{"formula": "zinc-blende GaAs", "case": "H_i-B_Ga pair, charge +1, Cs symmetry, atom: the defect's H, with 1 As and 1 Ga as neighbours", "xc": "r2SCAN", "remark": "the structure may be metastable in r2SCAN", "As-H-Ga angle [degrees]": 164}